Simulation summary

| Crystal | Space group | Case | Theory | Result |
|---|---|---|---|---|
| RuB (ruthenium monoboride) | Immm, no. 71 | (010)-oriented surface, 4.9 Å thick | r2SCAN | average distance from each atom to its closest neighbor 1.912 Å; distance between the top and bottom atomic planes of the slab 3.974 Å; smallest interatomic separation 1.746 Å |
| TiNb2Cu | P4mm, no. 99 | (110)-oriented surface, 4.6 Å thick | r2SCAN | average distance from each atom to its closest neighbor 2.585 Å; distance between the top and bottom atomic planes of the slab 2.260 Å; smallest interatomic separation 2.566 Å |
| In2ZrI6 | R-3, no. 148 | 2D form, 2L | r²SCAN+rVV10 | average distance from each atom to its closest neighbor 2.978 Å; distance between the outermost atomic planes 9.750 Å; average layer spacing d_avg 6.428 Å |
| TiCo2Se3 | P21/m, no. 11 | 2D form, 2L | r²SCAN+rVV10 | average distance from each atom to its closest neighbor 2.398 Å; distance between the outermost atomic planes 9.733 Å; average layer spacing d_avg 6.309 Å |
| Ru2RhPt | P4mm, no. 99 | (110)-oriented surface, 3.8 Å thick | r2SCAN | average distance from each atom to its closest neighbor 2.505 Å; distance between the top and bottom atomic planes of the slab 1.937 Å; smallest interatomic separation 2.444 Å |
| CrRu3 | P63/mmc, no. 194 | (10-10)-oriented surface, 11.5 Å thick | r2SCAN | average distance from each atom to its closest neighbor 2.534 Å; distance between the top and bottom atomic planes of the slab 10.63 Å; smallest interatomic separation 2.444 Å |
| SrNi2Ge | R-3m | (10-10) surface, 9.4 Å film | r2SCAN | average distance from each atom to its closest neighbor 2.466 Å; distance between the top and bottom atomic planes of the slab 8.504 Å; smallest interatomic separation 2.253 Å |
| ThP2S6 | P42/m, no. 84 | (100)-oriented surface, 13.9 Å thick | r2SCAN | average distance from each atom to its closest neighbor 2.112 Å; distance between the top and bottom atomic planes of the slab 11.94 Å; smallest interatomic separation 2.009 Å |
| Ca2Ag | I4/mcm, no. 140 | (101)-oriented surface, 12.2 Å thick | r2SCAN | average distance from each atom to its closest neighbor 3.102 Å; distance between the top and bottom atomic planes of the slab 10.59 Å; smallest interatomic separation 3.017 Å |
| Au3Sn2Bi | P21/m, no. 11 | (010)-oriented surface, 8.4 Å thick | r2SCAN | average distance from each atom to its closest neighbor 2.798 Å; distance between the top and bottom atomic planes of the slab 6.891 Å; smallest interatomic separation 2.720 Å |
| perovskite YGaO3 | - | (100)-oriented surface, 5.5 Å thick | HSE06 | average distance from each atom to its closest neighbor 1.957 Å; distance between the top and bottom atomic planes of the slab 4.581 Å; smallest interatomic separation 1.869 Å |
| MgGeSb2 | P3m1, no. 156 | (11-20)-oriented surface, 6.6 Å thick | r2SCAN | average distance from each atom to its closest neighbor 2.652 Å; distance between the top and bottom atomic planes of the slab 5.178 Å; smallest interatomic separation 2.488 Å |